Simulation summary

According to HSE06 ΔSCF on r2SCAN+rVV10 geometries, an O atom (bonded to 2 H, and to Al of the surface) of intact adsorbed H2O on clean α-Al2O3(0001) surface (adsorbed at an areal density of 0.73/nm²) has an EB(O 1s) (adsorbate-free surface E_vac = 0, calibrated to one experimental line) of 541.05 eV and a ΔBE(O 1s) vs. the substrate peak of 5.82 eV.

At the r2SCAN ΔSCF on r2SCAN+rVV10 geometries level, a surface O atom (bonded to H and Si, and to Hf of the adsorbate; level with the adsorbate-free surface's top heavy atom) beside the adsorbed product of the step O-Hf(NEt2)3* → O-Hf(NHEt)(NEt2)2* + CH2=CH2 (earlier: Hf(NEt2)4 binds at O-H and loses NEt2 as HNEt2) on α-cristobalite SiO2 (101) with silanol number αOH = 4.9 nm⁻² (single silanols) (adsorbed at an areal density of 0.61/nm²) (remark: its lab check passed, but had no case like this; the product may have lower forms) shows an EB(O 1s) (adsorbate-free surface E_vac = 0, calibrated to one experimental line) of 538.81 eV, a ΔBE(O 1s) vs. the substrate peak of 0.83 eV, an initial-state part of BE(O 1s) − BE(substrate O 1s) of 0.81 eV and a final-state contribution to the O 1s core-level shift relative to the substrate peak of 0.02 eV.

At the PBEsol ΔSCF on r2SCAN+rVV10 geometries level, a surface O atom (bonded to 2 H and Hf; donating an H bond to O; 0.4 Å above the adsorbate-free surface's top heavy atom) beside reacted acetic acid (split into C2H3O2 (on Hf) and H (on O)) on OH-terminated m-HfO2(-111) (terminal OH: 2.3 nm⁻², bridging OH: 2.3 nm⁻²) (adsorbed at an areal density of 0.76/nm²) (remark: its lab check passed, but had no case like this; other products may be lower) shows an EB(O 1s) (adsorbate-free surface E_vac = 0, calibrated to one experimental line) of 538.37 eV and a ΔBE(O 1s) vs. the substrate peak of 3.02 eV.